DFT results

crystal	space group	functional	result
rhombohedral Cu2TeI6	R-3, #148	r2SCAN+D3(BJ)	density 5.317 g/cm³; mean distance to the nearest neighbour 2.556 Å; lattice constant a 7.280 Å; lattice constant c 20.74 Å; mean distance from the I site to its first shell of neighbours 2.502 Å
triclinic NiO2F2	P-1, #2	r2SCAN+rVV10	density 3.972 g/cm³; mean distance to the nearest neighbour 1.602 Å; lattice constant a 4.713 Å; lattice constant b 4.884 Å; lattice constant c 5.289 Å; mean distance from the Ni site to its 6 nearest neighbours 1.871 Å